Task: estimate the r2SCAN result for an O atom (bonded to 1 In, 1 Ga and 2 Zn; 3.23 Å from the defect) at interstitial H (charge +1; as a hydroxyl; nearest metals Ga at 2.4 Å, Zn at 2.5 Å, Zn at 2.7 Å, Zn at 2.8 Å and Ga at 2.9 Å) in InGaZnO<sub>4</sub> in the amorphous state (remark: not checked against measurements; a learned potential made the glass; includes a lasting rearrangement of the glass; without the cell's charged background, about 0.2 eV higher per unit of positive charge; with the core hole its sign may differ).
Answer: initial-state O 1s core-level binding energy shift relative to the O average in the defect-free film 0.26 eV and change in the atom's initial-state O 1s binding energy on introducing the defect 0.10 eV